Simulation summary

monoclinic HfO2 (space group No. 14), point defect P(O), O site with Hf coordination number 3 and average bond distance 2.08 Å, supercell moment 0 μB for charge +3, 1 μB for charge +2, metastable atomic arrangement for charge +3
functional: DD-r2SCAN
remark: it has rearranged away from the named sites; one charge is never the lowest (negative U); the host also self-traps holes; such values missed their lab check
classical (Franck-Condon) emission energy for radiative hole capture at charge +2: 1.25 eV
optical ionization energy (vertical) for hole detrapping from charge +3: 5.02 eV

Cl solute at the Rh(111)∥BLG coincidence-lattice interface, 1 solute atom/0.81 nm², supercell matching 13:16 surface cells, rotation θ = 13.9°, ε(graphene) = -1.6%, -1.6%
functional: r2SCAN+rVV10
remark: the same calculation in r2SCAN missed its lab check; an idealized interface, with no sites tried inside the graphene; the host has moments that may be an artifact
Rice-Wang strengthening energy per solute atom (negative if embrittling) with the solute on the graphene fracture surface: 0.68 eV
change in the work of separation per area (solute on the graphene fracture surface): 0.13 J/m²

HfCp(NMe2)3 adsorbed on bare TiN(111), ending in Ti, intact molecule, surface coverage 0.68 nm^-2
functional: r2SCAN+rVV10
remark: partly dissociated, with a bond stretched by over 18%; the slab's magnetism is unchecked; the slab's magnetism is probably much exaggerated; at best metastable, as a reacted form is lower in r2SCAN+rVV10
Bader net charge on the adsorbed molecule or its fragments: -1.88 e
work function change upon adsorption: -1.17 eV
magnitude of the net Hirshfeld spin moment on the adsorbate: 0.14 μ_B

Ru(0001) slab with H adatoms in threefold fcc sites at full monolayer coverage, F atom (bonded to Ru of the surface) of adsorbed atomic F, adsorbed at an areal density of 0.99/nm²
functional: PBEsol ΔSCF on r2SCAN+rVV10 geometries
remark: its lab check passed, but had no case like this; at best metastable, as a reacted form is lower
F 1s BE (vs. E_F, one-point calibration to experiment): 681.63 eV

Ba2BiSb2 (space group No. 71), relaxed using the r2SCAN functional, a the shortest axis and c the longest
functional: r2SCAN + spin-orbit coupling + Boltzmann transport with a constant mean free path
remark: the same calculation in r2SCAN missed its lab check; without dispersion, so weakly bound layers or chains may lie too far apart; so anisotropic that a polycrystal's value can lie far from the mean
effective carrier density derived from the magnitude of the averaged Hall coefficient at 295 K: 0.940 ×10²² cm⁻³
Hall mobility at 295 K normalized to a 1 nm mean free path: 2.14 cm²/(V s)

Ir (space group No. 225), (111) surface plane, without surface reconstruction
functional: r2SCAN+rVV10 on rescaled PBEsol geometries
remark: not checked against measurements
surface formation energy: 2.88 J m⁻²

amorphous In-Ga-Zn-O (In:Ga:Zn = 3:1:2), Zn atom (neighbours O at 1.87, 1.97 and 1.99 Å; H at 1.91 Å; nearest metal In at 3.02 Å; 1.91 Å from the defect) at an O vacancy holding one H (charge +1; as H on metal; the missing O was bonded to 3 In and 1 Zn; nearest metals Zn at 2.0 Å, In at 2.2 Å, In at 2.5 Å, In at 2.5 Å and In at 3.6 Å)
functional: DFT (r2SCAN)
remark: such values missed their lab check; a learned potential made the glass; the sign means little, as η is near 1
C_Q (e²qQ/h) of ⁶⁷Zn: 34.3 MHz
quadrupolar asymmetry parameter η_Q: 0.94

clean AlN(0001)-(2×2) with Al adatoms, reaction GaCl(g) → GaCl* (adsorption of a growth species), lateral cell area of 1.00 nm²
functional: rev-vdW-DF2//r2SCAN+rVV10
remark: not checked against measurements; includes a rearrangement of the surface
adsorbate binding energy E_b (negative if bound): -2.09 eV

amorphous ternary oxide containing indium and zinc in a mole ratio of 1 to 1, Zn atom (neighbours O at 1.89, 2.00, 2.05 and 2.06 Å; nearest metal In at 2.77 Å; 2.06 Å from the defect) at an O vacancy (charge +1; the missing O was bonded to 2 In and 1 Zn; nearest metals In at 2.0 Å, Zn at 2.1 Å, In at 2.3 Å, In at 3.1 Å and Zn at 3.8 Å)
functional: HSE06 on r2SCAN geometries
remark: not checked against measurements; a learned potential made the glass; it may ionize in a larger cell; the isotropic part lacks core polarization; this form is never the stable one in HSE06
⁶⁷Zn isotropic hyperfine parameter A_iso: 3.2 MHz
principal ⁶⁷Zn HFCC (smallest in magnitude): 1.2 MHz
⁶⁷Zn hyperfine coupling A_yy (intermediate-magnitude principal value): 3.1 MHz
⁶⁷Zn HFC tensor principal value of greatest magnitude: 5.4 MHz

α-cristobalite SiO2(101) with 4.9 F per nm², ligand transfer F* + SiCl2(CH3)2 → Cl* + SiFCl(CH3)2, which hands Cl to a top Si atom (originally bonded to 3 O and 1 F), 1.63 nm² cell
functional: transition-state theory on rev-vdW-DF2//r2SCAN+rVV10
remark: r2SCAN+rVV10 missed its lab check on barriers
log10 of the rate in s⁻¹ at which a free site reacts over the barrier with the gas at 1 Torr, 150 °C: -18.1
log10 of the rate in s⁻¹ at which a free site reacts over the barrier with the gas at 1 Torr, 250 °C: -14.5
log10 of the rate in s⁻¹ at which a free site reacts over the barrier with the gas at 1 Torr, 350 °C: -12.1
log10 of the rate coefficient in s⁻¹ for crossing the activation barrier from the adsorbed state, 150 °C: -10.0
log10 of the rate coefficient in s⁻¹ for crossing the activation barrier from the adsorbed state, 250 °C: -5.9
log10 of the rate coefficient in s⁻¹ for crossing the activation barrier from the adsorbed state, 350 °C: -3.0

amorphous In-Ga-Zn-O (In:Ga:Zn = 2:3:1), O atom (bonded to 1 In, 1 Ga and 1 Zn; 3.39 Å from the defect) at interstitial H (charge -1; as a hydroxyl; nearest metals Ga at 2.5 Å, Ga at 2.7 Å, In at 2.8 Å, In at 3.0 Å and Ga at 3.2 Å)
functional: LAK on r2SCAN geometries
remark: such values missed their lab check; a learned potential made the glass; it may ionize in a larger cell; metals trap two of the electrons, and in HSE06 such forms are almost never as stable as charge +1
nuclear quadrupole coupling constant C_Q of ¹⁷O: 3.13 MHz

gas-phase dissociative ionization e⁻ + TiCl(OMe)3 → Ti(OMe)3⁺ + Cl + 2 e⁻
functional: r2SCAN-D4//ωB97X-D3(BJ)
remark: not checked against measurements
thermochemical onset at 0 K: 10.96 eV

elementary step AlBrCl* → AlBr* + Cl* at the Al/Sc-terminated (111) surface of Al3Sc
functional: rev-vdW-DF2
remark: this method puts whole depositions too far uphill
reaction energy with each species adsorbed separately: -0.07 eV

amorphous In-Ga-Zn-O (In:Ga:Zn = 2:2:1), O atom (bonded to 1 In and 2 Ga at 1.81 to 2.23 Å), defect-free, melt-quenched sample 8
functional: LAK on r2SCAN geometries
remark: such values missed their lab check; a learned potential made the glass
nuclear quadrupole coupling constant C_Q of ¹⁷O: -4.69 MHz

reaction Si(CH3)2(N(C(CH3)(NCH3))(CH3))* → Si(CH3)(N(C(CH3)(NCH3))(CH3))* + CH3* on Cu(111)
functional: r2SCAN+rVV10//rev-vdW-DF2
remark: the same calculation in rev-vdW-DF2 missed its lab check
activation energy from the adsorbed reactant: 1.36 eV

amorphous In-Ga-Zn oxide (In:Ga:Zn = 1:3:6), Zn atom (bonded to 4 O; 3.72 Å from the defect) at interstitial H (charge -1; as a hydroxyl; nearest metals Zn at 2.4 Å, Zn at 2.5 Å, Zn at 2.6 Å, Ga at 2.6 Å and Zn at 3.0 Å)
functional: DFT (r2SCAN)
remark: such values missed their lab check; a learned potential made the glass; metals trap two of the electrons, and in HSE06 such forms are almost never as stable as charge +1; includes a lasting rearrangement of the glass
C_Q (e²qQ/h) of ⁶⁷Zn: 23.0 MHz
quadrupolar asymmetry parameter η_Q: 0.19